Calculated properties

## 4H-SiC, O interstitial paired with the F interstitial (O_i–F_i), 4H polytype, charge +1, Cs symmetry, atom: the defect's F, with 1 C and 1 Si as neighbours
r²SCAN results
bond angle θ(C-F-Si): 98 °

## clean GaN(10-10) surface, reaction Ga(CH3)3(g) → Ga(CH3)2* + CH3* (dissociative adsorption; Ga(CH3)2 goes to the N atom and CH3 to the Ga atom) at two top atoms that surface each other across a trough (bare Ga and bare N), 1.32 nm² cell
r2SCAN+rVV10 results
r(Ga-N), bond formed, in the product geometry: 1.95 Å
r(C-Ga), bond formed, in the product geometry: 1.99 Å

## gas-phase dissociation GaMe2(PH3) → GaMe2 + PH3
B2GP-PLYP-D3(BJ)//ωB97X-D3(BJ) results
remark: not checked against measurements
BDE(0 K): 0.31 eV

## gas-phase electron-impact dissociative ionization e + AgCl(PH3) → AgCl⁺ + PH3 + 2e
r2SCAN-D4//ωB97X-D3(BJ) results
remark: not checked against measurements
Eth (thermochemical, 0 K): 11.46 eV

## otherwise H-covered Si(001)-2×1, band of the antisymmetric Ge-H stretch of GeH3 bonded to Ge (2 modes per cell) at the reacting site before the step GeH3* → GeH* + H2(g) (at the two atoms of one dimer (Ge-GeH3 and Ge-H)), 2.4 nm² cell
GGA-PBEsol results
intensity-weighted mean harmonic frequency: 2090 1/cm

## bare W(110) vs. amorphous Si3N4 (4.3 nm⁻² NH2, 4.3 nm⁻² NH), initial uptake of MoCl5 after the inhibitor iodoethane (100 Pa; a layer with a one-molecule gap in each cell wherever it stays), precursor at 10 Pa
transition-state theory on r2SCAN+rVV10 (no better than guessing on published processes) results
remark: this method missed its lab check on sticking probabilities; first steps on ideal surfaces, not a film's selectivity; one patch of a glass that a learned potential made; the slab has a lower form; this approach missed its lab check on selectivity; uptake on Si3N4 may be too high; uptake on W(110) may be too high
log10 of the uptake rate ratio of W(110) to Si3N4 at 250 °C: 0.0
log10 of the uptake rate ratio of W(110) to Si3N4 at 400 °C: 0.1
log10 of the uptake rate ratio of W(110) to Si3N4 at 550 °C: 0.5

## CF(ads) on a-Al2O3, OH site density 7.2 /nm², coverage 0.90 per nm², intact
r2SCAN+rVV10 results
remark: one small patch, and a learned potential made the glass; the surface is metastable, as it has a lower form; at best metastable, as a reacted form is lower in r2SCAN+rVV10; a bond of the surface opens
minimum C-Al distance between adsorbate C and surface Al: 1.93 Å
minimum C-O distance between adsorbate C and surface O: 1.34 Å
largest C-F bond length change upon adsorption: 0.106 Å

## the gas-phase ion-pair formation e⁻ + Co(NMe2) → Co⁺ + NMe2⁻ + e⁻
B2GP-PLYP-D3(BJ)//ωB97X-D3(BJ) results
remark: not checked against measurements; a ground state's spin is unsure
Eth (thermochemical, 0 K): 8.79 eV

## single Rh atom on freestanding 1H-phase MoS2 monolayer with both S atoms removed from each of two neighbouring columns, where it lands, in a periodic sheet of 77 atoms
HSE06+rVV10 on r2SCAN+rVV10 geometries results
E_HOMO vs. vacuum level on the side with the atom: -6.01 eV
LUMO level, with the atom-side vacuum level as zero: -4.89 eV

## cyclo[C(CH2CH3)(SiH3)CHCHCHCH] adsorbed on Si-terminated IrSi(011) (axes b < a < c)
r2SCAN+rVV10//rev-vdW-DF2 results
remark: the same calculation in rev-vdW-DF2 missed its lab check on binding energies
adsorption Gibbs free energy ΔG_ads(T, p) at T = 200 °C and p = 10 Pa, harmonic approximation: -0.63 eV
adsorption Gibbs free energy ΔG_ads(T, p) at T = 300 °C and p = 10 Pa, harmonic approximation: -0.32 eV
adsorption Gibbs free energy ΔG_ads(T, p) at T = 400 °C and p = 10 Pa, harmonic approximation: -0.02 eV

## bare Mo(110) versus AlN(0001), with NH2 on three in four of the top Al atoms and NH3 on the rest, initial uptake of MoCl5 after the inhibitor bis(dimethylamino)dimethylsilane (100 Pa; a full layer wherever it stays), precursor at 10 Pa
transition-state theory on optB88-vdW//r2SCAN+rVV10 (no better than guessing on published processes) results
remark: r2SCAN+rVV10 missed its lab check on sticking probabilities; first steps on ideal surfaces, not a film's selectivity; this approach missed its lab check on selectivity; uptake on AlN may be too low; uptake on Mo(110) is rough
log10 of the uptake rate ratio of Mo(110) to AlN at 250 °C: 2.9
log10 of the uptake rate ratio of Mo(110) to AlN at 400 °C: 3.4
log10 of the uptake rate ratio of Mo(110) to AlN at 550 °C: 3.6

## Al(C2H5)3 adsorbed on Al-terminated theta-CuAl2(001)
RPBE//rev-vdW-DF2 results
remark: the same calculation in rev-vdW-DF2 missed its lab check
surface binding energy of the adsorbate, Eb (negative if bound): -0.02 eV
formation energy (reference species: Al(s), CH4(g), H2(g)): 4.94 eV